With r²SCAN, we obtain for mercury at the aluminum position (HgAl) (site 2 of 2) in Sc2GaAl2N5 (space group No. 160) (1 of 8 replaced) a unit cell dimension a of 3.064 Å, a length of lattice vector c of 36.98 Å, an average distance from the dopant site to its 6 nearest neighbors of 2.267 Å and a ΔV_atom/V_atom of 2.959 %.
Calculations on Ti2NbB4 (space group No. 71) with r²SCAN yield a unit cell dimension a of 3.062 Å, a length of lattice vector b of 3.285 Å and a length of lattice vector c of 13.82 Å.